Computed values

When AlGe4La2Li3 (#115) is calculated with r2SCAN, the electronic density of states near the Fermi level (within about 0.2 eV) is 0.086 states/eV per atom. We ran PBEsol on In3Pt7 (#12) (uniaxial strain ε = -1.6% along [010]) and found that its electronic density of states near the Fermi level (within about 0.2 eV) is 0.545 states/eV per atom, its energy difference ΔE with respect to the unstrained lattice is 1.622 meV atom⁻¹ and its tension-positive uniaxial stress is -1.935 GPa. When ZrGaCd2 (I4/mmm) is calculated with PBEsol, the electronic density of states near the Fermi level (within about 0.2 eV) is 0.700 states/eV per atom and the average Fermi velocity is 4.844 10⁵ m/s. We ran MS-PBEl on PdNiIn4 (P4/mmm) and found that its electronic density of states near the Fermi level (within about 0.2 eV) is 0.445 states/eV per atom. When CaCuGa2Pd (#119) (at 7.5 gigapascals) is calculated with r2SCAN, the electronic density of states near the Fermi level (within about 0.2 eV) is 0.472 states/eV per atom. We ran mTASK on CuV (#123) and found that its electronic density of states near the Fermi level (within about 0.2 eV) is 1.030 states/eV per atom and its average Fermi velocity is 4.133 10⁵ m/s. We ran LDA on V3S4Se2 (P3m1) and found that its electronic density of states near the Fermi level (within about 0.2 eV) is 0.554 states/eV per atom, its spin polarization around the Fermi energy is -30.55 % and its maximum site-projected spin moment is 0.973 μB. When ζ-C3Ta4 (#166) is calculated with r2SCAN+rVV10, the electronic density of states near the Fermi level (within about 0.2 eV) is 0.219 states/eV per atom. When Cl6Cs2ScTl (#123) is calculated with LAK, the electronic density of states near the Fermi level (within about 0.2 eV) is 0.173 states/eV per atom. When Zr3N (P6322) (on the lattice of Zr3O) is calculated with r2SCAN (remark: doubtful: the average over energy may be far from the value at the Fermi level itself, and can even change the other way), the electronic density of states near the Fermi level (within about 0.2 eV) is 0.575 states/eV per atom. When NbMo7 (P4/mmm) is calculated with PBEsol, the electronic density of states near the Fermi level (within about 0.2 eV) is 0.549 states/eV per atom. When PbRhSc3SiY3 (#174) (-3.6% (0001) biaxial strain, out-of-plane dimension fixed) is calculated with MS2 (remark: doubtful: the average over energy may be far from the value at the Fermi level itself, and can even change the other way), the electronic density of states near the Fermi level (within about 0.2 eV) is 0.983 states/eV per atom. When Hf2NbS5Te (#8) (-1.5% [100] uniaxial strain, lateral dimensions fixed) is calculated with v2-sregTM, the electronic density of states near the Fermi level (within about 0.2 eV) is 0.377 states/eV per atom. We ran WC on Mn2SeTe (#156) (remark: not the ground state) and found that its electronic density of states near the Fermi level (within about 0.2 eV) is 0.463 states/eV per atom, its average Fermi velocity is 1.044 10⁵ m/s, its spin polarization around the Fermi energy is -80.68 % and its maximum site-projected spin moment is 4.374 μB. When C2La3Sn (#139) is calculated with AM05, the electronic density of states near the Fermi level (within about 0.2 eV) is 0.397 states/eV per atom. When NbRu3VW (#99) (-1.6% (001) biaxial strain) is calculated with r2SCAN, the electronic density of states near the Fermi level (within about 0.2 eV) is 0.882 states/eV per atom, the energy difference ΔE with respect to the unstrained lattice is 7.686 meV atom⁻¹ and the mean biaxial stress (tension positive) is -4.810 GPa. We ran HISS on OPRuY (#129) (-1% (001) biaxial strain) and found that its electronic density of states near the Fermi level (within about 0.2 eV) is 0.166 states/eV per atom. When MnFe2MgN (P4/mmm) (-1% biaxial strain in the (001) plane) is calculated with SOGGA, the electronic density of states near the Fermi level (within about 0.2 eV) is 0.817 states/eV per atom, the spin polarization around the Fermi energy is -15.80 %, the maximum site-projected spin moment is 1.543 μB, the MCA energy (positive for easy-axis anisotropy) is -0.025 meV atom⁻¹, the E_MCA/V (easy axis positive) is -0.375 MJ/m³ and the atomic orbital magnetic moment (most magnetic element) is 0.032 μB. When As2Ba2CuNi (#187) is calculated with LDA, the electronic density of states near the Fermi level (within about 0.2 eV) is 0.521 states/eV per atom. When Co2W (#12) (at 6 gigapascals) is calculated with r2SCAN, the electronic density of states near the Fermi level (within about 0.2 eV) is 0.988 states/eV per atom. We ran LDA on AsBa (#194) and found that its electronic density of states near the Fermi level (within about 0.2 eV) is 0.764 states/eV per atom and its average Fermi velocity is 3.051 10⁵ m/s. When TiNi3 (Pmmn) (at 10 GPa) is calculated with MS-PBEl (remark: doubtful: the average over energy may be far from the value at the Fermi level itself, and can even change the other way), the electronic density of states near the Fermi level (within about 0.2 eV) is 0.446 states/eV per atom. When As2CeRu2 (#139) (+1% (001) biaxial strain) is calculated with PBEsol (remark: doubtful), the electronic density of states near the Fermi level (within about 0.2 eV) is 1.884 states/eV per atom. When Al6MoNb (#123) (uniaxial strain ε = -3% along [001]) is calculated with r2SCAN+SOC, the electronic density of states near the Fermi level (within about 0.2 eV) is 0.443 states/eV per atom, the energy difference ΔE with respect to the unstrained lattice is 10.68 meV atom⁻¹ and the tension-positive uniaxial stress is -7.627 GPa.